DFT results

DySBr in Pmmn by r²SCAN+rVV10 shifted to the HSE06 gap => a-axis refractive index at 589 nm 2.22, refractive index along the b axis at 589 nm 2.27, refractive index nc at 589 nm 2.12
Ta5Co4P4 in I4/m by r²SCAN => relative change in magnetic moment per unit volumetric strain, (dM/M)/(dV/V) 3.30, hydrostatic bulk modulus 247 GPa
Sb(SeO3)2 in R3, Mössbauer signal from 121Sb nuclei by r²SCAN+rVV10 => Sb Mössbauer isomer shift with respect to InSb -3.09 mm/s, antimony nuclear quadrupole coupling e²Qq 1.49 mm/s, Vzz at the Sb nucleus -3.40 ×10²¹ V/m², EFG asymmetry parameter η at the Sb site 0.00
YPdB4 in I4/mmm by r²SCAN (remark: metallic, and in good metals electrons carry most of the heat) => B/G 1.64, longitudinal acoustic velocity 7.59 km/s, shear wave velocity 4.40 km/s, mean sound velocity vm 4.88 km/s, TD 654 K, glass limit of κ_lat 1.8 W/(m K)